We ran DFT (r2SCAN) on an O vacancy holding one H (charge 0; as H on metal; the missing O was bonded to 2 In and 1 Ga; nearest metals In at 1.9 Å, Ga at 2.0 Å, In at 2.2 Å, Zn at 3.9 Å and Zn at 3.9 Å) in low-density a-InGaZnO4 model with ρ = 5.53 g·cm⁻³ (remark: not checked against measurements; a learned potential made the glass; this form is never the stable one in HSE06) and found that its standard deviation of the whole ESR pattern from In, Ga and H hyperfine splittings is 314.2 mT, its standard deviation of the whole ESR pattern from In, Ga and H hyperfine splittings (without the nucleus that adds most) is 183.5 mT and its participation ratio of the spin (as a share of a cell of about 170 atoms) is 0.052.
When the band of the C-C stretch of CH bonded to two C and Ru (mixed with the bend of CH bonded to two C and Ru; the lower in wavenumber of 2 such; 2 modes per cell) at the reacting site after the step O-H* + Ru(EtCp)(dmpd) → O-Ru(EtCp)* + Hdmpd (dmpd = 2,4-dimethylpentadienyl) on OH-terminated α-cristobalite SiO2(101) with 4.9 single Si-OH groups per nm² (1.6 nm² cell) is calculated with DFT (PBEsol) (remark: the product may have lower forms), the mean length of the stretching bonds is 1.440 Å.
When the H–N complex (H_i–N_i) in monoclinic HfO2 (net spin 1 μB at charge -1 and 0 μB at charge -2, in a metastable form at charge -2) is calculated with HISS (remark: one charge is never the lowest (negative U); the same atoms are lower as another defect; this method missed its lab check), the transition level above valence band (-1/-2) is 3.42 eV and the transition level below conduction band (-1/-2) is 3.16 eV.
When an N atom (bonded to H and 2 C, and to Ru of the surface) of intact adsorbed HNMe2 on bare Ru(0001) (coverage 0.99 per nm²) is calculated with r²SCAN+rVV10, the bond length N-H is 1.02 Å, the bond length N-C is 1.47 Å, the bond length N-Ru (to the surface) is 2.23 Å and the height above the adsorbate-free surface's top heavy atom is 2.3 Å.